Computed values

Compound  System  Theory  Remark  Reactive adsorption energy from the gas (negative if exothermic) [eV]
Sn(iPr)(NMe2)3 adsorbed on α-cristobalite SiO2(101) with 4.9 single silanols per nm²  coverage 0.61 per nm², reacted: SnC9H27N3 (with H2 from the surface, on O)  r2SCAN+rVV10  this method missed its lab check; other products may be lower  -2.02
hexafluoroacetylacetone (enol) adsorbed on Si(100)-(2×1), with one OH and one H on each dimer, and every OH on the same side of the row  coverage 0.85 per nm², reacted: 1 of its O on 1 Si, 1 of its C on 1 Si, inserted into a surface bond, and in the adsorbate 1 O-H bond opened and 1 O-H bond formed, and in the surface 1 Si-Si bond opened  rev-vdW-DF2//r2SCAN+rVV10  not checked against measurements; other products may be lower  -1.29